Simulation summary

1. ordered Sc<sub>0.5</sub>Ga<sub>0.5</sub>N (R-3m, No. 166), -2% [0001] uniaxial strain: r²SCAN mean ε<sub>trans</sub> 0.369 %
2. CdGa<sub>4</sub>P<sub>4</sub>Se (R3m, No. 160), +1% [0001] uniaxial strain: r²SCAN mean ε<sub>trans</sub> -0.199 %